DFT results

The (001) surface of MgO (space group Fm-3m) (4.2 Å film) was studied in LDA (remark: doubtful: it includes the strain energy of another functional's geometry), where its surface energy per unit area equals 1.2 J/m^2. In the lab, it shows a surface energy of 1.2 J/m² ((001) face, extrapolated to 0 K, cleavage or contact angle).
The (10-10) surface plane of Hf2ZrTa3N6 (space group P-62m) (film thickness 9.2 Å) was studied in PET-OMat-S (machine-learned potential), where its surface energy per unit area equals 2.1 J/m^2.
Within PBEsol, the (11-20) surface plane of MgCdS2 (space group R3m) (film thickness 8.1 Å) is found to have a surface energy per unit area of 0.5 J/m^2.
Within LDA, the (100) surface plane of epsilon-Ti2N (space group P4_2/mnm) (film thickness 5.0 Å) (remark: doubtful: it includes the strain energy of another functional's geometry) is found to have a surface energy per unit area of 3.3 J/m^2.